Computed values

Task: estimate the r2SCAN result for monoclinic Au<sub>2</sub>O<sub>3</sub>Zn<sub>2</sub> (P2<sub>1</sub>/c).
Answer: volume 13.4 Å³ per atom